First-principles data

Q: What does r2SCAN+rVV10 give for tetragonal BaRhSi (P4/nmm)?
A: The ρλ figure of merit along the worst transport axis is 77.1 ×10⁻¹⁶ Ω m².

Q: What does r2SCAN + spin-orbit coupling give for positive charge carriers (holes) in triclinic tribarium tungstate (P-1)?
A: The peak τ-scaled power factor σS²/τ at 600 K is 12 ×10¹⁰ W/(m K² s) and the peak τ-scaled power factor σS²/τ at 900 K is 13 ×10¹⁰ W/(m K² s).

Experiment gives BaAg2SnS4 (I222) a band gap of 1.88 eV (orthorhombic, single crystal).
Q: What does G₀W₀@r2SCAN, plus r2SCAN's shift by spin-orbit coupling give for BaAg2SnS4 (I222) (on the r2SCAN structure)?
A: The calculated Eg is 1.73 eV.

Q: What does r2SCAN + spin-orbit coupling give for hexagonal Ti3V2As3 (P6_3/mcm)?
A: The magnetocrystalline anisotropy energy per unit volume is 0.0027 MJ/m³ and the MCA energy is 0.0004 meV per magnetic atom.

Q: What does DFT-r2SCAN give for Ca2NbO4 (Pbam)?
A: The me* is 5.60 m_e.

Q: What does r2SCAN+rVV10 with HSE06 band edges give for P63/mmc InSe(0001) on Fd-3m C(110)?
A: The hole barrier from InSe into C is 0.99 eV and the electron barrier from C into InSe is -3.20 eV.

Task: estimate the HSE06 + spin-orbit coupling result for holes in NH4La(SO4)2 (P21/m) (remark: The holes are so heavy that they may hop rather than move in bands, which the calculation assumes).
Answer: peak τ-scaled power factor σS²/τ at 300 K 7.9 ×10¹⁰ W/(m K² s)

Task: estimate the r2SCAN+rVV10 result for Rb2TcS3 (C2/m).
Answer: energy above hull (E_hull) 82 meV/atom, cohesive energy per atom 3.93 eV/atom and density 3.38 g/cm3

Q: What does DFT-r2SCAN give for tetragonal VRh3In2 (P4/mmm)?
A: The net spin moment is 0.00 μ_B/atom.

Task: estimate the r2SCAN + spin-orbit coupling result for monoclinic Zn2MnTeO6 (C2/c).
Answer: Mn orbital moment for magnetization along the b axis 0.001 μB and orbital contribution to the Mn magnetic moment with spins oriented along [1 0 0.43] 0.002 μB

Q: What does r2SCAN + spin-orbit coupling give for tetragonal ScFe4Ga8 (I4/mmm)?
A: The Sc orbital moment for magnetization along the c axis is -0.014 μB, the mL(Sc) with spins along the a direction is -0.011 μB and the mL(Fe) with spins along the a direction is 0.052 μB.

Q: What does DFT-r2SCAN give for Ca2Ag3Au4 (Fmmm)?
A: The electric field gradient Vzz at Au is -19.2 ×10²¹ V/m² and the EFG asymmetry parameter η at the Au site is 0.08.

Q: What does DFT-r2SCAN give for a neutral Si vacancy in 19H-SiC (P3m1) (site 1c at 2/3 1/3 0.95, Si-rich)?
A: The unrelaxed defect formation energy is 8.37 eV and the change in net magnetisation is 0.0 μB.

Q: What does DFT-r2SCAN give for tetragonal BaNiPtGe2 (I-4m2)?
A: The electric field gradient Vzz at Pt is 9.37 ×10²¹ V/m² and the EFG asymmetry parameter η at the Pt site is 0.00.

Task: estimate the r2SCAN+rVV10 with HSE06 band edges result for a Bi-on-Te antisite defect in monoclinic Bi2WO4(TeO3)2 (C2/c) (at the chemical potential limit most favorable to the defect).
Answer: midgap formation energy 0.66 eV

Task: estimate the r2SCAN with HSE06 band edges result for Co on Hf's site in HfO2 (Pca21).
Answer: charge-state transition level (-1/0) referenced to the VBM 1.51 eV, charge-state transition level (-1/0) under the CBM 4.57 eV, charge-state transition level (-2/-1) referenced to the VBM 2.39 eV, charge-state transition level (-2/-1) under the CBM 3.70 eV, charge-state transition level (-3/-2) referenced to the VBM 5.12 eV and charge-state transition level (-3/-2) under the CBM 0.96 eV